Calculated properties

Task: estimate the DFT-r2SCAN result for Nb2B3 [Cmcm, no. 63].
Answer: volume 10.1 Å^3/atom